Computed values

Co3PdSi4 [R3] was studied in r2SCAN, where its DOS within ~0.4 eV of EF equals 0.351 states/eV per atom.
Te_P in orthorhombic MgCuPI [Pmm2] (25% Te substitution) was studied in PBE (remark: doubtful), where its DOS within ~0.4 eV of EF equals 0.277 states/eV per atom.
rhombohedral SiSn [R-3m] was studied in PBEsol, where its DOS within ~0.4 eV of EF equals 0.257 states/eV per atom.
tetragonal Ti5Te4 [I4/m] was studied in PBEsol, where its DOS within ~0.4 eV of EF equals 0.805 states/eV per atom.
A neutral P-on-As antisite in CrPAs [C2/m] (36-atom cell) was studied in rVV10, where its DOS within ~0.4 eV of EF equals 0.370 states/eV per atom.
A neutral Ta vacancy in TaWMo [I4mm] (27-atom cell) was studied in r2SCAN, where its DOS within ~0.4 eV of EF equals 0.596 states/eV per atom.
trigonal Ag5Pb2O6 [P-31m] was studied in SCAN, where its DOS within ~0.4 eV of EF equals 0.111 states/eV per atom.
Zn_Al in L21 TiRu2Al (1 of 8 replaced) was studied in r2SCAN (remark: doubtful), where its DOS within ~0.4 eV of EF equals 0.746 states/eV per atom.
Within AM05, tetragonal Cu2Sb [P4/nmm] is found to have a DOS within ~0.4 eV of EF of 0.288 states/eV per atom.
hexagonal HfSn2 [P6_222] was studied in PBE, where its DOS within ~0.4 eV of EF equals 0.421 states/eV per atom.
rhombohedral Th2Sn3Bi3 [R-3m] was studied in r²SCAN+SOC, where its DOS within ~0.4 eV of EF equals 0.584 states/eV per atom.
Within PBEsol, As_C (site 2 of 2) in monoclinic Si3CGe2 [Cm] (1 of 6 replaced) is found to have a DOS within ~0.4 eV of EF of 0.112 states/eV per atom.
Si5C [Imm2] was studied in GFN1-xTB (tight binding), where its DOS within ~0.4 eV of EF equals 0.086 states/eV per atom.
Within PBE, Fe_Ti in rhombohedral ZrTiN2 [R-3m] (1 of 7 replaced) is found to have a DOS within ~0.4 eV of EF of 0.391 states/eV per atom, a spin polarisation of the electronic states near the Fermi level of -12.78 %, a total spin magnetic moment of the cell of 3.243 μ_B and a largest local magnetic moment (spin contribution) of 3.045 μ_B.
PtInAl [F-43m] was studied in vdW-DF-cx (remark: doubtful), where its DOS within ~0.4 eV of EF equals 0.425 states/eV per atom.
orthorhombic In2Ga4P3Sb3 [Pmm2] was studied in PBE+D4, where its DOS within ~0.4 eV of EF equals 0.045 states/eV per atom.
cubic AgCuNiAl [F-43m] was studied in rSCAN, where its DOS within ~0.4 eV of EF equals 0.393 states/eV per atom.
β-Nb2N [P-31m] was studied in SCAN, where its DOS within ~0.4 eV of EF equals 0.385 states/eV per atom.
F_O in alpha-SnO (1 of 16 replaced) was studied in vdW-DF-cx, where its DOS within ~0.4 eV of EF equals 0.079 states/eV per atom.
Neutral Al_Si in trigonal SrAl2Si2 [P-3m1] (30-atom simulation cell) was studied in PBE, where its DOS within ~0.4 eV of EF equals 0.208 states/eV per atom.
Neutral Ge_Si in trigonal GeSiCSn [P3m1] (36-atom simulation cell) was studied in PBE, where its DOS within ~0.4 eV of EF equals 0.085 states/eV per atom.
cubic Cu3Pt [Pm-3m] was studied in LDA, where its DOS within ~0.4 eV of EF equals 0.413 states/eV per atom and its mixing enthalpy (reference states: Pt and Cu, both in space group Fm-3m) equals -123.4 meV atom⁻¹.
Mn substituting for Cr in WMo2CrN4 [P-3m1] (1 in 4) was studied in PBEsol (remark: doubtful), where its DOS within ~0.4 eV of EF equals 0.517 states/eV per atom.
Within PBE, Ta_Ti in trigonal TiPtSe4 [P-3m1] (1 of 4 replaced) is found to have a DOS within ~0.4 eV of EF of 0.340 states/eV per atom.
Within PBE, triclinic Hf2NbWO8 [P1] (remark: doubtful: the average over energy may be far from the value at the Fermi level itself, and can even change the other way) is found to have a DOS within ~0.4 eV of EF of 0.374 states/eV per atom.
Ag_Ni (next to 4 Ni, 3 Pt and 3 Si) in trigonal IrPt2Ni5Si4 [P3m1] (20% Ag substitution) was studied in MS2, where its DOS within ~0.4 eV of EF equals 0.381 states/eV per atom.
Within LDA, orthorhombic Hf2TiWSi8 [C222] is found to have a DOS within ~0.4 eV of EF of 0.313 states/eV per atom.
D023 HfAl3 was studied in r2SCAN, where its DOS within ~0.4 eV of EF equals 0.258 states/eV per atom.
Ga_In (site 2 of 2) in monoclinic Mg5In2 [C2/m] (12.5% Ga substitution) was studied in LDA, where its DOS within ~0.4 eV of EF equals 0.343 states/eV per atom.
Ga_Si in rhombohedral WSiC2 [R3m] (1 of 7 replaced) was studied in LDA, where its DOS within ~0.4 eV of EF equals 0.372 states/eV per atom.
Mo_W in hexagonal HfWN2 [P-6m2] (1 of 9 replaced) was studied in PBEsol, where its DOS within ~0.4 eV of EF equals 0.195 states/eV per atom.
Within PBEsol, Sn_Nb in WC-type NbN [P-6m2] (5.56% Sn doping, +0.75% biaxial strain in the (0001) plane) (remark: doubtful) is found to have a DOS within ~0.4 eV of EF of 0.160 states/eV per atom.